Q: What does DFT (r2SCAN) give for trigonal In₂AlAs₂Sb in #156?
A: The lattice constant a is 4.318 Å, the c is 10.67 Å, the theoretical density is 5.089 g cm⁻³, the avg. NN distance rNN is 2.623 Å, the smallest first-neighbour distance of indium is 2.627 Å and the largest In–ligand distance in the first coordination shell is 2.744 Å.

Task: estimate the B3LYP result for zinc-blende gallium(III) nitride.
Answer: calculated band-gap energy 3.45 eV
In experiments on it, the band gap is 3.23 eV (zincblende, direct, modulated photoreflectance).

Task: estimate the rev-vdW-DF2 result for RuRh in P2/m (+2.25% biaxial strain in the (010) plane) (remark: doubtful: it includes the strain energy of another functional's geometry).
Answer: strain energy 36.30 meV atom⁻¹

Task: estimate the PET-MAD-S 1.6 (machine-learned potential) result for trigonal ordered W₀.₅Mo₀.₅Al₅ in #149.
Answer: bulk modulus K 127 GPa

Task: estimate the LAK result for In in P6/mmm.
Answer: electronic density of states near the Fermi level (within about 0.2 eV) 0.542 states/eV per atom and average electron speed at the Fermi level 13.75 10⁵ m/s

Q: What does DFT-PBEsol give for orthorhombic Ag₃Cu₃Sn₂ in #25 ((100) in-plane biaxial strain of -0.75%)?
A: The electronic density of states near the Fermi level (within about 0.2 eV) is 0.254 states/eV per atom and the average in-plane stress (tensile positive) is -1.115 GPa.

Q: What does DFT (r2SCAN) give for monoclinic ordered Zr₀.₅Ti₀.₅Se₂ in #10 ((100) in-plane biaxial strain of -0.5%)?
A: The electronic density of states near the Fermi level (within about 0.2 eV) is 0.141 states/eV per atom.

Task: estimate the r2SCAN+D3(BJ)-ATM result for orthorhombic NaGe₂N₃ in #36 (-2.25% uniaxial deformation along [010], cell otherwise fixed).
Answer: calculated direct band gap 3.484 eV

Task: estimate the DFT-PBEsol result for SrPI in I4mm.
Answer: volume per atom 33.0 Å^3/atom

Q: What does DFT (LDA) give for monoclinic NbW₂MoSi₈ in #10 ((010) in-plane biaxial strain of +2.25%)?
A: The volume per atom is 13.8 Å^3/atom.

Task: estimate the GW (G₀W₀@PBE) result for CaTiO3 in R3m.
Answer: calculated band-gap energy 4.14 eV
In experiments on CaTiO3 (Pnma), the band gap is 3.4 eV (ceramic, approximate).

Q: What does DFT-PBE give for trigonal Sn₅Ge₇ in #143?
A: The ΔEf is 0.07 eV atom⁻¹.